Simulation summary

r²SCAN predicts that Cu3Mo2O9 [No. 11] has a calculated band gap of 1.12 eV.